{"formula": "rhombohedral LaAlO3", "sg": "R-3c", "case": "N on O's site next to Si on Al's site, in its lowest form at each charge", "xc": "DD-r2SCAN", "remark": "rough, as the host's stress is far from linear; not checked against measurements", "pressure derivative of the (+4/+1) level position above the valence-band maximum [meV/GPa]": -36, "shift per unit pressure of the (+4/+1) trap depth measured from the conduction band edge, EC − ET [meV/GPa]": 27}